r²SCAN gives Se on O's site in monoclinic HfO2 in P21/c (on the O site with 4 Hf neighbours at a mean 2.20 Å, net spin 0 μB at charge +4 and 1 μB at charge +3, in a metastable form at charge +3) (remark: it has rearranged away from the named sites; one charge is never the lowest (negative U); such values missed their lab check) a relaxation energy (charge +4, from the geometry of charge +3) of 1.92 eV, a Huang Rhys factor (charge +4, from the geometry of charge +3) of 48, an effective phonon energy (charge +4, along the +4/+3 configuration coordinate) of 37 meV, a relaxation energy (charge +3, from the geometry of charge +4) of 1.92 eV, a Huang Rhys factor (charge +3, from the geometry of charge +4) of 68 and an effective phonon energy (charge +3, along the +4/+3 configuration coordinate) of 25 meV.

r²SCAN gives interstitial Au in beta-Si3N4 in P63/m (net spin 1 μB at charge -2 and 0 μB at charge -3) (remark: one charge is never the lowest (negative U); such values missed their lab check) a relaxation energy (charge -2, from the geometry of charge -3) of 1.04 eV, a Huang Rhys factor (charge -2, from the geometry of charge -3) of 16, an effective phonon energy (charge -2, along the -2/-3 configuration coordinate) of 57 meV, a relaxation energy (charge -3, from the geometry of charge -2) of 1.07 eV, a Huang Rhys factor (charge -3, from the geometry of charge -2) of 15 and an effective phonon energy (charge -3, along the -2/-3 configuration coordinate) of 66 meV.

HISS predicts that Si_Zr in m-ZrO2 (total spin moment of 0 μB in the 0 charge state and 1 μB in the -1 charge state, with a metastable structure in the -1 charge state) (remark: from an extrapolated curve; such values missed their lab check) has a relaxation energy (charge -1, from the geometry of charge 0) of 0.81 eV and a Huang Rhys factor (charge -1, from the geometry of charge 0) of 17.

HSE06 predicts that V_Si in alpha-quartz SiO2 in P3_221 (spin-polarized, total moment 0 μB at charge state -2 and 1 μB at charge state -3) (remark: a lower electronic state was found; an unsure charge correction; such values missed their lab check) has a relaxation energy (charge -2, from the geometry of charge -3) of 3.18 eV.

DD-r²SCAN predicts that interstitial O in wurtzite GaN in P63mc (net spin 1 μB at charge -1 and 0 μB at charge -2, in a metastable form at charge -2) (remark: one charge is never the lowest (negative U); such values missed their lab check) has a relaxation energy (charge -1, from the geometry of charge -2) of 1.21 eV, a Huang Rhys factor (charge -1, from the geometry of charge -2) of 32, an effective phonon energy (charge -1, along the -1/-2 configuration coordinate) of 35 meV, a relaxation energy (charge -2, from the geometry of charge -1) of 1.45 eV, a Huang Rhys factor (charge -2, from the geometry of charge -1) of 37 and an effective phonon energy (charge -2, along the -1/-2 configuration coordinate) of 37 meV.

HSE06 predicts that Ag_i in 4H-SiC in P6_3mc (spin-polarized, total moment 0 μB at charge state +1 and 1 μB at charge state 0) (remark: one charge is never the lowest (negative U); such values missed their lab check) has a relaxation energy (charge +1, from the geometry of charge 0) of 0.90 eV.

r²SCAN gives Co_Si in Si (spin-polarized, total moment 2 μB at charge state -1 and 3 μB at charge state -2) (remark: one charge would lose its carrier to a band; such values missed their lab check) a relaxation energy (charge -1, from the geometry of charge -2) of 0.10 eV, a Huang Rhys factor (charge -1, from the geometry of charge -2) of 4.9, an effective phonon energy (charge -1, along the -1/-2 configuration coordinate) of 20 meV, a relaxation energy (charge -2, from the geometry of charge -1) of 0.11 eV, a Huang Rhys factor (charge -2, from the geometry of charge -1) of 5.4 and an effective phonon energy (charge -2, along the -1/-2 configuration coordinate) of 20 meV.

HSE06 gives the Ga_Zn–V_O center in monoclinic ZnGaInO4 in P2/m (no cation disorder, O site with first shell of 3 In + 1 Zn at mean distance 2.12 Å, net spin moment 0 μB in charge state +3 and 1 μB in charge state +2) (remark: one charge is never the lowest (negative U); the pair isn't bound at some charges; from an extrapolated curve; such values missed their lab check) a relaxation energy (charge +2, from the geometry of charge +3) of 0.78 eV and a Huang Rhys factor (charge +2, from the geometry of charge +3) of 30.

HSE06 predicts that V_Mo in 2H-MoS2 in P6_3/mmc (spin-polarized, total moment 0 μB at charge state 0 and 1 μB at charge state -1) (remark: the spin is unsure; may be a broken-symmetry spin state; such values missed their lab check) has a relaxation energy (charge 0, from the geometry of charge -1) of 0.03 eV, a Huang Rhys factor (charge 0, from the geometry of charge -1) of 1.1, an effective phonon energy (charge 0, along the 0/-1 configuration coordinate) of 25 meV, a relaxation energy (charge -1, from the geometry of charge 0) of 0.03 eV, a Huang Rhys factor (charge -1, from the geometry of charge 0) of 1.1 and an effective phonon energy (charge -1, along the 0/-1 configuration coordinate) of 26 meV.

r²SCAN predicts that Au_i in α-Al2O3 in R-3c (total spin moment of 0 μB in the +3 charge state and 1 μB in the +2 charge state, with a metastable structure in the +2 charge state) (remark: the same atoms are lower as another defect; such values missed their lab check) has a relaxation energy (charge +3, from the geometry of charge +2) of 1.01 eV, a Huang Rhys factor (charge +3, from the geometry of charge +2) of 19, an effective phonon energy (charge +3, along the +3/+2 configuration coordinate) of 40 meV, a relaxation energy (charge +2, from the geometry of charge +3) of 1.14 eV, a Huang Rhys factor (charge +2, from the geometry of charge +3) of 21 and an effective phonon energy (charge +2, along the +3/+2 configuration coordinate) of 43 meV.